Calculated properties

Within r2SCAN+D3(BJ), a sheet of CuSO4 (P21/m) (3 layers) (remark: not the ground state) is found to have a mean nearest-neighbour distance of 1.566 Å, a z_max − z_min of the atomic positions of 12.41 Å and an average interlayer spacing of 4.714 Å. Within DFT (r2SCAN), the (11-20) surface of Mg4Pt2GaGe (P-6m2) (10.9 Å film) is found to have a mean nearest-neighbour distance of 2.626 Å, a vertical distance between the film's topmost and bottommost nuclei of 9.069 Å and a min. internuclear distance of 2.397 Å. A sheet of W4SnS10 (Cm) (2 layers) was studied in r2SCAN+D3(BJ), where its mean nearest-neighbour distance equals 2.416 Å, its z_max − z_min of the atomic positions equals 9.294 Å and its average interlayer spacing equals 6.142 Å. The (100) surface of MnAl (Pmma) (21.3 Å film) was studied in DFT (PBEsol), where its mean nearest-neighbour distance equals 2.563 Å, its vertical distance between the film's topmost and bottommost nuclei equals 19.44 Å and its min. internuclear distance equals 2.547 Å.